First-principles data

formula & space group & case & theory & volume [Å³ per atom] \\
\hline
Ta₂Pb₂O₇ & C2/m & - & DFT (r2SCAN) & 18.2 \\
Mg4SiGeO8 & F-43m & +1.5% biaxial strain in the (001) plane & PET-OMAD-S (machine-learned potential) & 10.0 \\